Calculated properties

Calculations on MnV(P2O7)2 (P1) with r²SCAN+U (remark: without scattering by spins) yield a r2SCAN+U phonon thermal conductivity in the a direction at 300 K from Boltzmann transport theory of 3.91 W m-1 K-1, a κ_lat,b (300 K, BTE, r²SCAN+U) of 2.99 W m-1 K-1, a lattice thermal conductivity along the c axis at 300 K (BTE, r2SCAN+U) of 2.39 W m-1 K-1, a lattice thermal conductivity along the most conductive direction at 300 K (BTE, r2SCAN+U) of 4.14 W m-1 K-1 and an orientation-averaged κph at 300 K with all elements monoisotopic (Boltzmann transport, r2SCAN with a Hubbard U correction) of 2.97 W m-1 K-1.

With r²SCAN+U, we obtain for NiSn(BO₃)₂ (R3̄, no. 148) (remark: without scattering by spins) a r2SCAN+U phonon thermal conductivity in the a direction at 300 K from Boltzmann transport theory of 18.33 W m-1 K-1, a κ_lat,b (300 K, BTE, r²SCAN+U) of 18.33 W m-1 K-1, a lattice thermal conductivity along the c axis at 300 K (BTE, r2SCAN+U) of 14.60 W m-1 K-1, a lattice thermal conductivity along the most conductive direction at 300 K (BTE, r2SCAN+U) of 18.33 W m-1 K-1 and an orientation-averaged κph at 300 K with all elements monoisotopic (Boltzmann transport, r2SCAN with a Hubbard U correction) of 17.81 W m-1 K-1.

With r²SCAN+U, we obtain for Ni₄V₂O₉ (P3̄c1, no. 165) (remark: without scattering by spins) a r2SCAN+U phonon thermal conductivity in the a direction at 300 K from Boltzmann transport theory of 6.35 W m-1 K-1, a κ_lat,b (300 K, BTE, r²SCAN+U) of 6.35 W m-1 K-1, a lattice thermal conductivity along the c axis at 300 K (BTE, r2SCAN+U) of 5.95 W m-1 K-1, a lattice thermal conductivity along the most conductive direction at 300 K (BTE, r2SCAN+U) of 6.35 W m-1 K-1 and an orientation-averaged κph at 300 K with all elements monoisotopic (Boltzmann transport, r2SCAN with a Hubbard U correction) of 6.33 W m-1 K-1.

With r²SCAN+U, we obtain for SrV₂O₆ (Pnma, no. 62) a r2SCAN+U phonon thermal conductivity in the a direction at 300 K from Boltzmann transport theory of 2.30 W m-1 K-1, a κ_lat,b (300 K, BTE, r²SCAN+U) of 6.58 W m-1 K-1, a lattice thermal conductivity along the c axis at 300 K (BTE, r2SCAN+U) of 1.75 W m-1 K-1, a lattice thermal conductivity along the most conductive direction at 300 K (BTE, r2SCAN+U) of 6.58 W m-1 K-1, a Λ50 (r2SCAN+U phonon BTE, 300 K) of 11.9 nm and an orientation-averaged κph at 300 K with all elements monoisotopic (Boltzmann transport, r2SCAN with a Hubbard U correction) of 3.56 W m-1 K-1.

With r²SCAN+U, we obtain for AgNiCo3O8 (C2/m) (remark: without scattering by electrons or spins) a r2SCAN+U phonon thermal conductivity in the a direction at 300 K from Boltzmann transport theory of 21.45 W m-1 K-1, a κ_lat,b (300 K, BTE, r²SCAN+U) of 19.17 W m-1 K-1, a lattice thermal conductivity along the c axis at 300 K (BTE, r2SCAN+U) of 7.00 W m-1 K-1, a lattice thermal conductivity along the most conductive direction at 300 K (BTE, r2SCAN+U) of 21.45 W m-1 K-1 and an orientation-averaged κph at 300 K with all elements monoisotopic (Boltzmann transport, r2SCAN with a Hubbard U correction) of 15.16 W m-1 K-1.

With r²SCAN+U, we obtain for MgMnO₄ (Cmcm, no. 63) (remark: without scattering by electrons or spins; metallic, and in good metals electrons carry most of the heat; the lattice part leaves out scattering by electrons, so may be too high) a r2SCAN+U phonon thermal conductivity in the a direction at 300 K from Boltzmann transport theory of 8.35 W m-1 K-1, a κ_lat,b (300 K, BTE, r²SCAN+U) of 5.31 W m-1 K-1, a lattice thermal conductivity along the c axis at 300 K (BTE, r2SCAN+U) of 5.76 W m-1 K-1, a lattice thermal conductivity along the most conductive direction at 300 K (BTE, r2SCAN+U) of 8.35 W m-1 K-1 and an orientation-averaged κph at 300 K with all elements monoisotopic (Boltzmann transport, r2SCAN with a Hubbard U correction) of 6.50 W m-1 K-1.

Calculations on CoSn(PO₄)₂ (P2₁/m, no. 11) with r²SCAN+U (remark: without scattering by spins) yield a r2SCAN+U phonon thermal conductivity in the a direction at 300 K from Boltzmann transport theory of 5.71 W m-1 K-1, a κ_lat,b (300 K, BTE, r²SCAN+U) of 6.27 W m-1 K-1, a lattice thermal conductivity along the c axis at 300 K (BTE, r2SCAN+U) of 4.22 W m-1 K-1, a lattice thermal conductivity along the most conductive direction at 300 K (BTE, r2SCAN+U) of 6.27 W m-1 K-1 and an orientation-averaged κph at 300 K with all elements monoisotopic (Boltzmann transport, r2SCAN with a Hubbard U correction) of 5.43 W m-1 K-1.

With r²SCAN+U, we obtain for Cu2NiSiO5 (C2/m) (remark: without scattering by spins) a r2SCAN+U phonon thermal conductivity in the a direction at 300 K from Boltzmann transport theory of 7.38 W m-1 K-1, a κ_lat,b (300 K, BTE, r²SCAN+U) of 5.82 W m-1 K-1, a lattice thermal conductivity along the c axis at 300 K (BTE, r2SCAN+U) of 10.64 W m-1 K-1, a lattice thermal conductivity along the most conductive direction at 300 K (BTE, r2SCAN+U) of 10.99 W m-1 K-1 and an orientation-averaged κph at 300 K with all elements monoisotopic (Boltzmann transport, r2SCAN with a Hubbard U correction) of 7.11 W m-1 K-1.

With r²SCAN+U, we obtain for NbVO₄ (C2/m, no. 12) (remark: without scattering by spins) a r2SCAN+U phonon thermal conductivity in the a direction at 300 K from Boltzmann transport theory of 7.24 W m-1 K-1, a κ_lat,b (300 K, BTE, r²SCAN+U) of 10.96 W m-1 K-1, a lattice thermal conductivity along the c axis at 300 K (BTE, r2SCAN+U) of 8.41 W m-1 K-1, a lattice thermal conductivity along the most conductive direction at 300 K (BTE, r2SCAN+U) of 10.96 W m-1 K-1 and an orientation-averaged κph at 300 K with all elements monoisotopic (Boltzmann transport, r2SCAN with a Hubbard U correction) of 8.79 W m-1 K-1.

Calculations on Na₂Ni₃O₅ (P1̄, no. 2) with r²SCAN+U (remark: without scattering by spins) yield a r2SCAN+U phonon thermal conductivity in the a direction at 300 K from Boltzmann transport theory of 11.13 W m-1 K-1, a κ_lat,b (300 K, BTE, r²SCAN+U) of 8.77 W m-1 K-1, a lattice thermal conductivity along the c axis at 300 K (BTE, r2SCAN+U) of 7.42 W m-1 K-1, a lattice thermal conductivity along the most conductive direction at 300 K (BTE, r2SCAN+U) of 11.75 W m-1 K-1 and an orientation-averaged κph at 300 K with all elements monoisotopic (Boltzmann transport, r2SCAN with a Hubbard U correction) of 9.51 W m-1 K-1.

With r²SCAN+U, we obtain for K2Cu3Ge5O14 (P-1) (remark: without scattering by spins) a r2SCAN+U phonon thermal conductivity in the a direction at 300 K from Boltzmann transport theory of 1.87 W m-1 K-1, a κ_lat,b (300 K, BTE, r²SCAN+U) of 2.07 W m-1 K-1, a lattice thermal conductivity along the c axis at 300 K (BTE, r2SCAN+U) of 2.14 W m-1 K-1, a lattice thermal conductivity along the most conductive direction at 300 K (BTE, r2SCAN+U) of 3.12 W m-1 K-1 and an orientation-averaged κph at 300 K with all elements monoisotopic (Boltzmann transport, r2SCAN with a Hubbard U correction) of 2.27 W m-1 K-1.

With r²SCAN+U, we obtain for Ba₃Fe₂TeO₉ (P6₃mc, no. 186) (remark: without scattering by spins) a r2SCAN+U phonon thermal conductivity in the a direction at 300 K from Boltzmann transport theory of 2.61 W m-1 K-1, a κ_lat,b (300 K, BTE, r²SCAN+U) of 2.61 W m-1 K-1, a lattice thermal conductivity along the c axis at 300 K (BTE, r2SCAN+U) of 2.59 W m-1 K-1, a lattice thermal conductivity along the most conductive direction at 300 K (BTE, r2SCAN+U) of 2.61 W m-1 K-1 and an orientation-averaged κph at 300 K with all elements monoisotopic (Boltzmann transport, r2SCAN with a Hubbard U correction) of 2.62 W m-1 K-1.